First-principles data

BiSb3Se3Te3 [Pm]
functional: PET-MAD-S 1.6+D3(BJ) (machine-learned potential)
bulk modulus: 30 GPa